Within DFT (r2SCAN), SrAm3V4O16 (space group P-4m2, tetragonal) is found to have a magnitude of the Am spin magnetic moment with spin-orbit coupling of 4.95 μB and a spin contribution to the total magnetic moment with SOC of 5.47 μB per formula unit.
HfTa3Fe8 (space group R3m, rhombohedral) was studied in DFT (r2SCAN), where its magnitude of the Hf spin magnetic moment with spin-orbit coupling equals 0.41 μB, its magnitude of the Fe spin magnetic moment with spin-orbit coupling equals 2.38 μB and its spin contribution to the total magnetic moment with SOC equals 15.76 μB per formula unit.
Within DFT (r2SCAN), HfMnSb2 (space group P-3m1) is found to have a magnitude of the Mn spin magnetic moment with spin-orbit coupling of 4.07 μB and a spin contribution to the total magnetic moment with SOC of 4.27 μB per formula unit.
Ba2AcMoO6 (space group P21/c) was studied in r2SCAN+U, where its magnitude of the Mo spin magnetic moment with spin-orbit coupling equals 0.54 μB and its spin contribution to the total magnetic moment with SOC equals 1.00 μB per formula unit.
SrNiCmO4 (space group I4mm, tetragonal) was studied in r2SCAN+U, where its magnitude of the Ni spin magnetic moment with spin-orbit coupling equals 1.19 μB, its Cm spin moment magnitude (with SOC) equals 6.17 μB and its spin contribution to the total magnetic moment with SOC equals 7.83 μB per formula unit.
Hf6FeP2 (space group P-62m, hexagonal) was studied in DFT (r2SCAN), where its magnitude of the Fe spin magnetic moment with spin-orbit coupling equals 1.32 μB.
Within r2SCAN+U+rVV10, Tl2FeSnCl6 (space group P-1, triclinic) is found to have a magnitude of the Fe spin magnetic moment with spin-orbit coupling of 3.57 μB.
Within r2SCAN+U, CdNp2F11 (space group Ibam, orthorhombic) is found to have a magnitude of the Np spin magnetic moment with spin-orbit coupling of 2.04 μB and a spin contribution to the total magnetic moment with SOC of 4.70 μB per formula unit.
Within r2SCAN+rVV10, Rb3U3SnSe8 (space group R-3m, rhombohedral) is found to have a magnitude of the U spin magnetic moment with spin-orbit coupling of 2.11 μB and a spin contribution to the total magnetic moment with SOC of 6.67 μB per formula unit.
Within r2SCAN+U, Ra2La4CuPtO10 (space group Cmmm, orthorhombic) is found to have a magnitude of the Cu spin magnetic moment with spin-orbit coupling of 0.62 μB and a spin contribution to the total magnetic moment with SOC of 1.00 μB per formula unit.
Within r2SCAN+U, Ra2La3Cu2AmO10 (space group Amm2) is found to have a magnitude of the Cu spin magnetic moment with spin-orbit coupling of 0.59 μB, a magnitude of the Am spin magnetic moment with spin-orbit coupling of 5.13 μB and a spin contribution to the total magnetic moment with SOC of 3.82 μB per formula unit.
Within DFT (r2SCAN), RbLi3U4S12 (space group Im-3, cubic) is found to have a magnitude of the U spin magnetic moment with spin-orbit coupling of 1.12 μB.
Within r2SCAN+U, BiMg2FeO6 (space group R3, rhombohedral) is found to have a magnitude of the Fe spin magnetic moment with spin-orbit coupling of 3.96 μB.
Within DFT (r2SCAN), GdPdHg (space group P-62m, hexagonal) is found to have a magnitude of the Gd spin magnetic moment with spin-orbit coupling of 7.10 μB and a spin contribution to the total magnetic moment with SOC of 7.36 μB per formula unit.
KCuPuTeS2 (space group P21/m) was studied in r2SCAN+rVV10, where its magnitude of the Pu spin magnetic moment with spin-orbit coupling equals 4.10 μB.
NbCoRhIr (space group Pmmm) was studied in DFT (r2SCAN), where its magnitude of the Co spin magnetic moment with spin-orbit coupling equals 1.62 μB.
W(PO4)F (space group C2/c) was studied in r2SCAN+U, where its magnitude of the W spin magnetic moment with spin-orbit coupling equals 0.94 μB.
KSr2PuBr8 (space group P2/m) was studied in r2SCAN+rVV10, where its magnitude of the Pu spin magnetic moment with spin-orbit coupling equals 4.65 μB and its spin contribution to the total magnetic moment with SOC equals 4.86 μB per formula unit.
Ba2YSnO6 (space group Fm-3m, cubic) was studied in DFT (r2SCAN), where its magnitude of the O spin magnetic moment with spin-orbit coupling equals 0.17 μB and its spin contribution to the total magnetic moment with SOC equals 1.00 μB per formula unit.
Within DFT (r2SCAN), Li2MnSbSe4 (space group P2/m) is found to have a magnitude of the Mn spin magnetic moment with spin-orbit coupling of 4.22 μB and a spin contribution to the total magnetic moment with SOC of 4.22 μB per formula unit.
Within DFT (r2SCAN), ScCo4Sn4Ge2 (space group I-42m, tetragonal) is found to have a magnitude of the Co spin magnetic moment with spin-orbit coupling of 0.31 μB and a spin contribution to the total magnetic moment with SOC of 1.17 μB per formula unit.
K2Au2UTe4 (space group C2/m, monoclinic) was studied in r2SCAN+rVV10, where its magnitude of the U spin magnetic moment with spin-orbit coupling equals 2.07 μB.
Sr2BiPuO6 (space group C2/m, monoclinic) was studied in DFT (r2SCAN), where its magnitude of the Pu spin magnetic moment with spin-orbit coupling equals 2.59 μB.
Within r2SCAN+rVV10, Rb4BiNp3Te8 (space group R-3m, rhombohedral) is found to have a magnitude of the Np spin magnetic moment with spin-orbit coupling of 3.71 μB and a spin contribution to the total magnetic moment with SOC of 3.88 μB per formula unit.
NiIr5Ga4 (space group P4/mmm, tetragonal) was studied in DFT (r2SCAN), where its magnitude of the Ni spin magnetic moment with spin-orbit coupling equals 1.04 μB and its spin contribution to the total magnetic moment with SOC equals 1.66 μB per formula unit.
FrLaMnTe3 (space group Cmcm, orthorhombic) was studied in r2SCAN+rVV10, where its magnitude of the Mn spin magnetic moment with spin-orbit coupling equals 4.31 μB.
Fr2KNiF6 (space group I4/mmm) was studied in r2SCAN+U, where its magnitude of the Ni spin magnetic moment with spin-orbit coupling equals 0.91 μB and its spin contribution to the total magnetic moment with SOC equals 1.00 μB per formula unit.
Within DFT (r2SCAN), FeIr2Pd (space group R-3m, rhombohedral) is found to have a magnitude of the Fe spin magnetic moment with spin-orbit coupling of 3.02 μB and a spin contribution to the total magnetic moment with SOC of 3.11 μB per formula unit.
NiRhIrO6 (space group P-31c, trigonal) was studied in r2SCAN+U, where its magnitude of the Ni spin magnetic moment with spin-orbit coupling equals 1.61 μB, its magnitude of the Rh spin magnetic moment with spin-orbit coupling equals 0.55 μB, its magnitude of the Ir spin magnetic moment with spin-orbit coupling equals 0.81 μB, its magnitude of the O spin magnetic moment with spin-orbit coupling equals 0.25 μB and its spin contribution to the total magnetic moment with SOC equals 1.78 μB per formula unit.
HfZrMnSi2 (space group C2/m, monoclinic) was studied in DFT (r2SCAN), where its magnitude of the Mn spin magnetic moment with spin-orbit coupling equals 2.75 μB.
Within DFT (r2SCAN), Hf3Fe8In (space group R3m, rhombohedral) is found to have a magnitude of the Hf spin magnetic moment with spin-orbit coupling of 0.58 μB, a magnitude of the Fe spin magnetic moment with spin-orbit coupling of 2.45 μB and a spin contribution to the total magnetic moment with SOC of 15.45 μB per formula unit.
Within DFT (r2SCAN), TaPd5Al2 (space group I4/mmm, tetragonal) is found to have a magnitude of the Ta spin magnetic moment with spin-orbit coupling of 0.15 μB and a spin contribution to the total magnetic moment with SOC of 0.26 μB per formula unit.